Computed values

Within GFN1-xTB (tight binding), InAl₂P₃ (P6₃22) is found to have an average volume per atom of 18.6 A^3/atom.